First-principles data

With MACE-MPA-0 (machine-learned potential), we obtain for I$_{\mathrm{Te}}$ in Ag2 S3 Sn1 Te1 Zn1 (space group P1) (sublattice concentration 1/5) a substitution energy of -0.3 eV.
With HSE06, we obtain for a vanadium-for-W substitution in ordered W$_{0.5}$Mo$_{0.5}$SSe (space group Pmn2$_{1}$) (sublattice concentration 1/4) (remark: doubtful: it includes the strain energy of another functional's geometry) a substitution energy of -0.1 eV.